DFT results

CuHgO$_{2}$ in P2$_{1}$/c was studied in r2SCAN+U, where its total magnetic moment per atom equals 0.0 μB per atom.

Ag2ScSbO5 in C2 was studied in r2SCAN+rVV10, where its total magnetic moment per atom equals 0.0 μB per atom.

Ni$_{2}$Pd$_{2}$Au in I4/mmm was studied in r²SCAN, where its total magnetic moment per atom equals 0.4 μB per atom.

Within r²SCAN, Mg$_{2}$HfZrO$_{6}$ in R3 is found to have a total magnetic moment per atom of 0.0 μB per atom.

Within r2SCAN+rVV10, Ag$_{2}$Nb$_{2}$S$_{5}$ in Pnma is found to have a total magnetic moment per atom of 0.0 μB per atom.

Within r2SCAN+rVV10, ZrVSbO$_{7}$ in Cc is found to have a total magnetic moment per atom of 0.0 μB per atom.

Sr$_{2}$TeO$_{5}$ in Pnnm was studied in r²SCAN, where its total magnetic moment per atom equals 0.0 μB per atom.

Sr2CaY2Fe2Nb2As2N6S in I4/mmm was studied in r²SCAN, where its total magnetic moment per atom equals 0.0 μB per atom.

Within r²SCAN, Fe4Pd in I4/mmm (remark: the magnetic order is undecided) is found to have a total magnetic moment per atom of 0.0 μB per atom.

W$_{3}$RhP$_{2}$ in P-62m was studied in r2SCAN+rVV10, where its total magnetic moment per atom equals 0.0 μB per atom.

Within r2SCAN+U, corundum-type cobaltic oxide is found to have a total magnetic moment per atom of 0.0 μB per atom.

CaVO$_{2}$ in R-3m was studied in r2SCANh, where its total magnetic moment per atom equals 0.0 μB per atom.